DFT results

Q: What does r2SCAN give for Ti2ScLiO6 in R3?
A: The net magnetic moment μ is 0.00 μB/atom.

Q: What does r2SCAN give for AlW2B2 in P42/nmc?
A: The net magnetic moment μ is 0.00 μB/atom.

Task: estimate the r2SCAN result for PbBe6Ge5P12 in C2.
Answer: net magnetic moment μ 0.00 μB/atom

Task: estimate the r2SCAN+rVV10 result for SnAl2S4 in Fddd.
Answer: net magnetic moment μ 0.00 μB/atom